DFT (r2SCAN) predicts that 51R-SiC (remark: doubtful: it includes the strain energy of another functional's geometry) has a ΔEf of -0.36 eV per atom. In the lab, SiC (phase not stated) shows a formation enthalpy of -65.3 kJ/mol, or -0.338 eV/atom (298 K).